Crystal  Method  Remark  Solute segregation energy from the preferred site in bulk aluminum (negative for binding) [eV]
germanium grain boundary diffusion in fcc aluminum at the Σ9 (221)[11̄0] symmetric tilt GB  RPBE  the same calculation in r2SCAN missed its lab check  -0.23